Task: estimate the HSE06 on r2SCAN geometries result for an O atom (bonded to 1 In and 2 Ga; 3.39 Å from the defect) at interstitial H (charge +1; as a hydroxyl; nearest metals Ga at 2.5 Å, In at 2.6 Å, In at 2.7 Å, Ga at 2.9 Å and Zn at 3.0 Å) in amorphous phase of In-Ga-Zn-O with 1:1:2 cation stoichiometry (remark: such values missed their lab check; a learned potential made the glass).
Answer: nuclear quadrupole coupling constant C_Q of ¹⁷O 6.78 MHz

Q: What does LAK on r2SCAN geometries give for an O atom (bonded to 1 Ga and 2 Zn; 3.77 Å from the defect) at an O vacancy holding one H (charge -1; as H on metal; the missing O was bonded to 1 Ga and 3 Zn; nearest metals Ga at 1.8 Å, Zn at 2.1 Å, Zn at 2.2 Å, Zn at 2.8 Å and Zn at 3.2 Å) in a-GaZnO (Ga:Zn = 1:2) (remark: such values missed their lab check; a learned potential made the glass; metals trap two of the electrons, and in HSE06 such forms are almost never as stable as charge +1; the sign means little, as η is near 1)?
A: The nuclear quadrupole coupling constant C_Q of ¹⁷O is -4.25 MHz.

Q: What does r2SCAN give for an O atom (bonded to 3 In and 1 Zn at 1.94 to 2.38 Å) in amorphous phase of In-Ga-Zn-O with 10:1:1 cation stoichiometry (non-defective cell, melt-quench realization 5) (remark: such values missed their lab check; a learned potential made the glass)?
A: The nuclear quadrupole coupling constant C_Q of ¹⁷O is -1.82 MHz and the EFG tensor asymmetry is 0.73.

Task: estimate the HSE06 on r2SCAN geometries result for an O atom (bonded to 2 Ga and 1 Zn at 1.81 to 1.93 Å) in amorphous Ga-Zn oxide (Ga:Zn = 1:1) (defect-free, quenched sample 6) (remark: such values missed their lab check; a learned potential made the glass).
Answer: nuclear quadrupole coupling constant C_Q of ¹⁷O 5.01 MHz